First-principles data

harmonic transition-state theory on rev-vdW-DF2 predicts that the surface reaction MoCl5_ads → MoCl4_ads + Cl_ads on Mo(110) with 10.7 × 10¹⁴ cm⁻² of preadsorbed O (1.12 nm² surface supercell) (remark: this method missed its lab check on clean surfaces' barriers; the layer has a lower arrangement that the search missed; the layer rearranges into a higher form than its reference, and a lower one may exist; further bonds break past the saddle) has a log10 of the reactive uptake coefficient at 300 °C, excluding site blocking by the layer of 0.0.
harmonic transition-state theory on RPBE//rev-vdW-DF2 gives the reaction Ru(dmpd)2* → Ru(CH3C(CH)CHC(CH2)CH3)(dmpd)* + H* on Ru(0001) precovered with 7.5 NH per nm² (1.59 nm² cell, dmpd: 2,4-dimethylpentadienyl) (remark: the barrier may be too high, as the path starts above the reactants' lowest state; may be too fast, as any rise to the separated fragments isn't counted) a log10 of the reactive uptake coefficient at 300 °C, excluding site blocking by the layer of -27.9.